Sr2MnNbO6 (C2/m) was studied in HSE, where its computed band gap equals 2.34 eV. Within HSE, CsCaTiF6 (C2/m) is found to have a computed band gap of 3.32 eV.